r²SCAN+rVV10 gives TbInZrS₅ in P4/nmm a mean atomic volume of 27.9 Å3/atom. r²SCAN+rVV10 gives Bi₂Cu₂O₅ in Pbcm a mean atomic volume of 13.6 Å3/atom. DFT-r2SCAN gives Mg₂PdPt in P2₁ a mean atomic volume of 16.1 Å3/atom. vdW-DF3-opt2 predicts that AgCuSb₂Te₂S₂ in Pmn2₁ has a mean atomic volume of 26.5 Å3/atom.